First-principles data

According to TASK, a (010) slab of CrGa2Sb2 (Ibam, No. 72) (5.8 Å thin film) (remark: doubtful) has an E_vac − E_F of 4.3 eV.
At the r²SCAN level, the (100) surface of CoIn5 (I4/mcm) (10.4 Å film) shows an E_vac − E_F of 4.1 eV.
At the HSE level, a (110) slab of MnNiN2 (I-42d, No. 122) (9.0 Å thin film) shows an E_vac − E_F of 5.0 eV.
At the GGA-PBEsol level, a (11-20) slab of LuScO2 (R-3m, No. 166) (3.5 Å thin film) shows an E_vac − E_F of 2.7 eV.
At the LDA level, a (11-20) slab of potassium hexafluoroplatinate(V) (R-3, No. 148) (3.7 Å thin film) shows an E_vac − E_F of 8.1 eV.
At the HSE level, the (110) surface of Ta3V2C5 (I4/mmm) (6.5 Å film) shows an E_vac − E_F of 3.6 eV.
According to r²SCAN, the (001) surface of Ir8Ni3 (C2/m) (9.3 Å film) has an E_vac − E_F of 4.7 eV.
According to HSE, a (010) slab of Hf2CoAu (P21/m, No. 11) (4.2 Å thin film) has an E_vac − E_F of 4.2 eV.
At the r2SCAN+SOC level, a (110) slab of cadmium sulfide (P42/mnm, No. 136) (17.5 Å thin film) (remark: doubtful) shows an E_vac − E_F of 4.8 eV. In the lab, CdS (P63mc) shows a work function of 4.7 eV.
At the r2SCAN+rVV10 level, a (11-20) slab of HfAuIn (P-6m2, No. 187) (11.7 Å thin film) shows an E_vac − E_F of 4.5 eV.
According to GGA-PBEsol, a (10-11) slab of V4Cr (R-3m, No. 166) (13.8 Å thin film) has an E_vac − E_F of 3.8 eV.
According to r²SCAN, a (010) slab of Ti4TaRu (C2/m, No. 12) (4.5 Å thin film) has an E_vac − E_F of 4.3 eV.
According to LDA, a (11-20) slab of Ag3Cu2Al2 (R3m, No. 160) (7.0 Å thin film) has an E_vac − E_F of 4.6 eV.
At the HSE level, the (100) surface of CaPd2InGa (P4/nmm) (8.7 Å film) shows an E_vac − E_F of 3.8 eV.
According to r²SCAN, the (10-10) surface of Ca4Zn3Sn (R-3m) (7.5 Å film) has an E_vac − E_F of 3.0 eV.
At the GGA-PBEsol level, a (11-20) slab of SrLaCu2As2 (P-3m1, No. 164) (6.2 Å thin film) shows an E_vac − E_F of 3.2 eV.